PET-MAD-S 1.6 (machine-learned potential) predicts that ScTi3In3 (P6_3/m, hexagonal) has a volume of 20.0 Å³/atom.
PBEsol gives As replacing Si (AsSi) (site 4 of 4) in Co5Ni3Si4 (Pm, monoclinic) (1 in 8) an electronic density of states near the Fermi level (within about 0.4 eV) of 0.810 states/eV per atom.
vdW-DF2 predicts that Li9Mg2CoO3 (P-3m1) has a calculated E_gap of 0.00 eV.
r²SCAN+D3(BJ) gives the LiNbO3-type MgTiO3(11-20) surface (5.1 Å film) a conduction band minimum below the vacuum level of 3.23 eV.
vdW-DF3-opt1 gives the Sc3Ru2Co(101) surface (P4/mmm, tetragonal) (11.9 Å film) an electronic density of states near the Fermi level (within about 0.2 eV) of 0.954 states/eV per atom.
In the lab, undoped Ba5Nb4O15 (layered perovskite, P-3m1) shows a band gap of 3.85 eV. HSE06 predicts that Na replacing Ba (NaBa) (site 3 of 3) in hexagonal perovskite Ba5Nb4O15 (1 in 5) has a calculated widest band gap in the vicinity of the Fermi level of 3.428 eV, a calculated energy gap between occupied and unoccupied states of 0.000 eV, a total spin moment per cell of 1 μB and a maximum local spin moment of 0.309 μB.
HSE12s gives a neutral La antisite on the Au site (LaAu) in LaAuIn5 (P4/mmm, tetragonal) (28-atom cell) an electronic density of states near the Fermi level (within about 0.4 eV) of 0.435 states/eV per atom.
HISS predicts that the thortveitite-type Ca2As2O7(110) surface (5.5 Å film) (remark: doubtful: the cells may differ in a second way, such as a distortion that only some of them made, so their differences needn't come from the stated change) has a calculated E_gap of 6.48 eV.
HSEsol gives the NbFeNi2(100) surface (I4/mmm, tetragonal) (9.0 Å film) a calculated E_gap of 0.00 eV.
v2-sregTM predicts that the Ta5Mo(110) surface (P4/mmm, tetragonal) (9.2 Å film) has a work function of 4.86 eV.
r²SCAN+rVV10 gives Ag substituting for Cu in MgCu2In (P63/mmc) (1 in 12) a ΔE_sub of 0.09 eV.
r²SCAN gives Si replacing In (SiIn) in h-YInO3 (1 in 6) a ΔE_sub of -1.41 eV.